DFT results

Formula & System & Functional & Remark & Valence band maximum below the vacuum level [eV] \\
\hline
Sb3GaSe4Te2 & sheet, under an in-plane biaxial strain of +1.5% & PBE0@PBE & doubtful & 5.69 \\